First-principles data

Calculations on Hᵢ in Ge₃Ir₂Te₃ (space group R-3, No. 148) with DFT (r2SCAN) yield a partial atomic volume of a single added H atom of 5.7 Å^3 and a change in total magnetic moment of the cell on adding one H atom of 0.00 Bohr magnetons.

Calculations on VTi₃LaN₅ (space group Pmmn, No. 59) with DFT (PBEsol) yield a bulk elastic modulus of 241 GPa.

Calculations on V₃La₂K₃O₁₂ (space group C2/c, No. 15) with evGW0 yield a theoretical electronic band gap of 6.79 eV.

With DFT (r2SCAN), we obtain for the (001) surface of BaPd2Si2 (space group I4/mmm) an E_vac − E_F of 1.26 eV.

Calculations on Ti3W2NiCu3 (space group I4mm) with DFT (r2SCAN) yield a phonon-limited resistivity at 300 K along the most conductive direction (r2SCAN) of 16.54 μΩ cm, a resistivity ratio of the least conductive to the most conductive direction at the r2SCAN level of 4.35, a ρ_ph(77 K) from Ziman's formula with r2SCAN of 3.14 μΩ cm, a r2SCAN phonon-limited TCR at 300 K of 0.372 % per K, an electron transport lifetime τ_tr at 300 K (Drude model, r2SCAN) of 16.5 fs and a r2SCAN plasma frequency of 3.65 eV.

With DFT (r2SCAN), we obtain for Zr3FeSb3 (space group Cmc21) a site magnetic moment (max.) of 2.35 Bohr magnetons, a saturation magnetic polarisation J_s of 0.00 T, a Fermi-level spin polarization magnitude of 0.00 % and an E(lowest non-FM order) − E(FM) of -32 meV per magnetic atom.

With DFT (r2SCAN), we obtain for the (010) surface of RuGaAl (space group Fdd2) an E_vac − E_F of 4.49 eV.

Calculations on LiCuMgSiS4 (space group P21) with DFT (r2SCAN) yield a shear modulus of 25 GPa and a Young modulus of 67 GPa.